Crystal	Symmetry	System	Method	Remark	Result
the reaction Ru(cymene)(tmm)* → Ru(cyclo[C(C(CH3)2)CHCHC(CH3)CHCH])(tmm)* + H* on Ru(0001) precovered with 5.0 O per nm²	-	1.59 nm² cell, cymene: p-cymene, tmm: trimethylenemethane	harmonic transition-state theory on r²SCAN+rVV10//rev-vdW-DF2	the same calculation in rev-vdW-DF2 missed its lab check on clean surfaces' barriers; may be too fast, as any rise to the separated fragments isn't counted	log10 of the forward rate constant in s⁻¹ (200 °C) 9.3; log10 of the forward rate constant in s⁻¹ (300 °C) 10.0; log10 of the forward rate constant in s⁻¹ (400 °C) 10.5
B1 MgO	-	Rh atom occupying a Mg lattice site (RhMg), charge 0, spin 1/2, about D4h symmetry, nucleus: Mg with 6 O at 1.98 to 2.12 Å, 4.26 Å from the atom with the most spin, mean of 2 alike	hybrid DFT (HSE06)	the isotropic part lacks core polarization	isotropic ²⁵Mg hyperfine coupling a -4.79 MHz; axial ²⁵Mg hyperfine coupling b (A∥ = a + 2b) -0.43 MHz
a bilayer of MoSSe (Se-Mo-S from the bottom) on MoSSe (S-Mo-Se from the bottom) in AbA BcB stacking	-	under a vertical pressure of 1 GPa, sites lettered from the bottom, anions in capitals	r²SCAN+rVV10	not checked against measurements	valence band maximum relative to the vacuum above (at Γ) -6.017 eV; share of the valence band maximum on layer 1 from the bottom 44 %; share of the valence band maximum on layer 2 from the bottom 56 %; conduction band minimum relative to the vacuum above (at K) -4.627 eV; share of the conduction band minimum on layer 1 from the bottom 100 %; share of the conduction band minimum on layer 2 from the bottom 0.00 %
θ-Al2O3	C2/m	Si on Al's site, on the Al site with 4 O neighbours at a mean 1.77 Å, net spin 1 μB at charge 0 and 0 μB at charge -1	HISS	one charge is never the lowest (negative U); this method missed its lab check	transition level above valence band (0/-1) 7.00 eV; transition level below conduction band (0/-1) 0.83 eV
otherwise H-terminated Si(110)	-	band of the antisymmetric deformation of GeH3 bonded to Ge (4 modes per cell) at the reacting site after the step Ge2H6(g) → GeH3* + GeH3* (at two bonded surface atoms (bare Ge and bare Ge)), in-plane cell area of 1.3 nm²	r²SCAN+rVV10	not checked against measurements; the product may have lower forms	infrared intensity (per cell, field normal to the surface) 3.7 km/mol
single O atom inserted into amorphous Zr41Si11N48	-	one cell, migration-limiting saddle on the easiest endless route, neighbours Zr 2.04 Å, Zr 2.06 Å, Si 2.36 Å, zero-point energy not included	PBEsol on rescaled r²SCAN geometries	not checked against measurements; for H in metallic glasses such barriers are mostly above the measured ones; a learned potential made the glass	activation energy of permeation (per atom, from triplet O2 gas) -2.46 eV
zinc blende GaN co-doped with 2.08% Li and 4.17% Ti on the cation sites	-	fully relaxed, single Ga45Ti2LiN48 SQS	DFT (LDA)	not checked against measurements	lattice constant a 4.462 Å
TiN(001)–amorphous Al2O3–TiN(001) junction with O added at an areal density of 5.2 nm⁻²	-	Si on Al's site (2.2 Å into the amorphous Al2O3 from the electrode's outer plane; nearest its centre are Si at 0.0 Å, O at 1.7 Å and O at 1.8 Å) in a stack	PBEsol on r²SCAN geometries	atoms' shifts narrowly missed their lab check; one small model of the interface; the stack has a lower, rebuilt form	initial-state O 1s binding-energy shift caused by the defect (one atom 1.7 Å from the defect's centre) 0.60 eV; initial-state O 1s binding-energy shift caused by the defect (mean over 4 atoms 1.8 Å from the defect's centre) 0.25 eV; initial-state N 1s binding-energy shift caused by the defect (one atom 2.3 Å from the defect's centre) 0.06 eV; initial-state Al 2p binding-energy shift caused by the defect (one atom 2.7 Å from the defect's centre) 0.26 eV; initial-state Al 2p binding-energy shift caused by the defect (one atom 2.9 Å from the defect's centre) 0.15 eV; initial-state Al 2p binding-energy shift caused by the defect (one atom 3.0 Å from the defect's centre) 0.22 eV
HCOOH* dissociation to COOH* and H* on the Rh(211) surface with 1.7 preadsorbed EtCp ligands per nm²	-	in-plane cell area 1.78 nm²	rev-vdW-DF2	-	C-H distance in the transition state (breaking bond) 1.33 Å; magnitude of the transition state's imaginary frequency (rigid slab) 225 cm-1; net Bader charge on the adsorbate in the transition state -0.34 e; zero-point correction to the forward barrier -0.10 eV
amorphous mixed oxide of indium, gallium and zinc in the atomic proportions 3:1:1	-	O atom (bonded to 4 In at 2.14 to 2.41 Å), defect-free, melt-quenched sample 6	DFT (r2SCAN)	such values missed their lab check; a learned potential made the glass	quadrupole coupling C_Q of ¹⁷O 3.43 MHz; field-gradient asymmetry η 0.87
C interface diffusion at the Mo(110) ∥ TiN(111) CSL interface (Ti termination)	-	lattices matched 14:13 by surface cells, in-plane rotation 0.8°, TiN lattice strained to fit by 0.2% and -2.7%	RPBE	the same calculation in r2SCAN missed its lab check; an idealized interface	segregation energy from its most stable site in bulk Mo (negative if bound) -2.06 eV
the gas-phase protolysis Ga(C2H5)2I + HI → Ga(C2H5)I2 + C2H6	-	-	PW6B95-D3(BJ)//ωB97X-D3(BJ)	the same calculation in ωB97M-V missed its lab check on activation energies	activation enthalpy at 298 K (from separated reactants, singlet path) 25.5 kJ/mol
clean TiN(100) slab	-	surface Ti atom (bonded to 5 N, and to C of the adsorbate; 0.1 Å below the adsorbate-free surface's top heavy atom) beside intact adsorbed CH2, areal coverage of 0.86 per square nanometer	r²SCAN+rVV10	-	shortest bond length Ti-N 2.04 Å; longest bond length Ti-N 2.21 Å; bond length Ti-C (to the adsorbate) 2.16 Å
non-crystalline Ga-Zn oxide of metal composition Ga:Zn = 1:1	-	Ga atom (neighbours O at 1.86, 1.87, 1.88, 2.09 and 2.15 Å; nearest metal Zn at 2.90 Å; 2.61 Å from the defect) at interstitial H (charge +1; as a hydroxyl; nearest metals Ga at 2.4 Å, Zn at 2.6 Å, Zn at 2.6 Å, Ga at 2.6 Å and Zn at 2.7 Å)	DFT (r2SCAN)	such values missed their lab check; a learned potential made the glass	quadrupole coupling C_Q of ⁷¹Ga 19.9 MHz; field-gradient asymmetry η 0.14
initially clean rutile SnO2(110) with 7.0 O atoms per nm² each replaced by 2 Br atoms	-	surface area of 1.29 nm² per cell	r²SCAN+rVV10	a rebuilt layer, which a real surface needn't reach; from a provisional projection; sensitive to the slab's thickness	mean Br-Sn ICOHP (added Br bonded to 1 Sn) -5.42 eV; mean Br-Sn bond order ICOBI (added Br bonded to 1 Sn) 0.86
non-crystalline In-Ga oxide of metal composition In:Ga = 1:5	-	Ga atom (bonded to 4 O; 3.44 Å from the defect) (the higher in coupling of 2 such) at an O vacancy with one H 2.2 Å away (charge -1; as H on metal; the missing O was bonded to 3 Ga; the metals nearest to the vacant site are Ga at 1.5 Å, Ga at 1.6 Å, Ga at 2.2 Å, In at 3.2 Å and Ga at 3.4 Å)	DFT (r2SCAN)	such values missed their lab check; a learned potential made the glass; metals trap two of the electrons, and in HSE06 such forms are almost never as stable as charge +1	quadrupole coupling C_Q of ⁷¹Ga 11.1 MHz; field-gradient asymmetry η 0.81